DFT results

Within r²SCAN+rVV10, CsTlZnI4 in P21/m is found to have an average Bader charge of Cs of 0.84 e, an average Bader charge of Tl of 0.64 e, an average Bader charge of Zn of 0.79 e and an average Bader charge of I of -0.57 e.
Within r²SCAN + spin-orbit coupling, Mg2Ge3O8 in C2/m is found to have a r2SCAN band gap with spin-orbit coupling of 4.16 eV.